First-principles data

| compound | method | remark | result |
|---|---|---|---|
| P41212 SiO2(100) on R3m BaTiO3(11-20) | r2SCAN+rVV10 with HSE06 band edges | - | Ev(SiO2) - Ev(BaTiO3) -1.58 eV; Ec(SiO2) - Ec(BaTiO3) 2.31 eV |
| cubic CdS(100)/orthorhombic SrZrO3(010), coincidence cell 2 | r2SCAN+rVV10 with HSE06 band edges | - | Ev(CdS) - Ev(SrZrO3) 0.689 eV; Ec(CdS) - Ec(SrZrO3) -2.50 eV |
| NaF(100)/cubic GaN(110), coincidence cell 2 | r2SCAN+rVV10 with HSE06 band edges | - | Ev(NaF) - Ev(GaN) -3.47 eV; Ec(NaF) - Ec(GaN) 2.36 eV |
| Fm-3m CeO2(111) on Fm-3m Li2S(111) | r2SCAN+rVV10 with HSE06 band edges | - | Ev(CeO2) - Ev(Li2S) -0.874 eV; Ec(CeO2) - Ec(Li2S) -1.72 eV |
| SrHfO3(010)/ZnAl2O4(100), coincidence cell 2 | r2SCAN+rVV10 with HSE06 band edges | - | Ev(SrHfO3) - Ev(ZnAl2O4) 1.40 eV; Ec(SrHfO3) - Ec(ZnAl2O4) 1.10 eV |
| NaF(100)/RbPrSe2(10-14), coincidence cell 2 | r2SCAN+rVV10 with HSE06 band edges | 4f levels left out | Ev(NaF) - Ev(RbPrSe2) -4.65 eV; Ec(NaF) - Ec(RbPrSe2) 1.67 eV |
| MgS(100)/Bi2TeO6(010) | r2SCAN+rVV10 with HSE06 band edges | - | Ev(MgS) - Ev(Bi2TeO6) 0.691 eV; Ec(MgS) - Ec(Bi2TeO6) 1.56 eV |
| OsAl2(001)/Cu2CdSnTe4(001) | r2SCAN+rVV10 with HSE06 band edges | - | Ev(OsAl2) - Ev(Cu2CdSnTe4) -0.182 eV; Ec(OsAl2) - Ec(Cu2CdSnTe4) 0.340 eV |
| ZnO(11-20)/La4Ti3O12(10-14) | r2SCAN+rVV10 with HSE06 band edges | - | Ev(ZnO) - Ev(La4Ti3O12) 0.0138 eV; Ec(ZnO) - Ec(La4Ti3O12) -1.96 eV |
| BaCO3(001)/SbI3(0001) | r2SCAN+rVV10 with HSE06 band edges | - | Ev(BaCO3) - Ev(SbI3) 0.253 eV; Ec(BaCO3) - Ec(SbI3) 4.33 eV |
| NaBr(100)/orthorhombic BaTiO3(100) | r2SCAN+rVV10 with HSE06 band edges | - | Ev(NaBr) - Ev(BaTiO3) 1.10 eV; Ec(NaBr) - Ec(BaTiO3) 2.92 eV |
| NaF(100)/AlO2H(100) | r2SCAN+rVV10 with HSE06 band edges | - | Ev(NaF) - Ev(AlO2H) -1.53 eV; Ec(NaF) - Ec(AlO2H) -0.544 eV |
| NaBr(100)/Ag2ZnSnS4(110) | r2SCAN+rVV10 with HSE06 band edges | - | Ev(NaBr) - Ev(Ag2ZnSnS4) -1.37 eV; Ec(NaBr) - Ec(Ag2ZnSnS4) 2.64 eV |
| KI(100)/Zr3GeO8(001) | r2SCAN+rVV10 with HSE06 band edges | - | Ev(KI) - Ev(Zr3GeO8) 1.71 eV; Ec(KI) - Ec(Zr3GeO8) 0.709 eV |
| RbYS2(0001)/PbBi2S4(100) | r2SCAN+rVV10 with HSE06 band edges | - | Ev(RbYS2) - Ev(PbBi2S4) -0.320 eV; Ec(RbYS2) - Ec(PbBi2S4) 1.62 eV |
| MgF2(100)/AlF3(01-12) | r2SCAN+rVV10 with HSE06 band edges | - | Ev(MgF2) - Ev(AlF3) -0.256 eV; Ec(MgF2) - Ec(AlF3) -1.37 eV |
| ZnF2(110)/AgInTe2(001), coincidence cell 2 | r2SCAN+rVV10 with HSE06 band edges | - | Ev(ZnF2) - Ev(AgInTe2) -4.21 eV; Ec(ZnF2) - Ec(AgInTe2) 1.15 eV |
| LiCl(100)/Li2Te(110) | r2SCAN+rVV10 with HSE06 band edges | - | Ev(LiCl) - Ev(Li2Te) -2.83 eV; Ec(LiCl) - Ec(Li2Te) 2.14 eV |
| Bi2Se3(0001)/hexagonal CdS(0001)A | r2SCAN+rVV10 with HSE06 band edges | - | Ev(Bi2Se3) - Ev(CdS) -0.193 eV; Ec(Bi2Se3) - Ec(CdS) -2.16 eV |
| hexagonal CdS(11-20)/HgI2(001) | r2SCAN+rVV10 with HSE06 band edges | - | Ev(CdS) - Ev(HgI2) -0.243 eV; Ec(CdS) - Ec(HgI2) 0.180 eV |
| ZnGeN2(010)/SbI3(10-11) | r2SCAN+rVV10 with HSE06 band edges | - | Ev(ZnGeN2) - Ev(SbI3) -0.292 eV; Ec(ZnGeN2) - Ec(SbI3) 0.783 eV |
| Mg2Si(111)/Li2S(110), coincidence cell 2 | r2SCAN+rVV10 with HSE06 band edges | - | Ev(Mg2Si) - Ev(Li2S) 2.57 eV; Ec(Mg2Si) - Ec(Li2S) -1.22 eV |
| CuInS2(110)/YScO3(100) | r2SCAN+rVV10 with HSE06 band edges | - | Ev(CuInS2) - Ev(YScO3) 2.61 eV; Ec(CuInS2) - Ec(YScO3) -2.51 eV |
| SrF2(110)/Cu2O(110), coincidence cell 2 | r2SCAN+rVV10 with HSE06 band edges | - | Ev(SrF2) - Ev(Cu2O) -4.58 eV; Ec(SrF2) - Ec(Cu2O) 2.54 eV |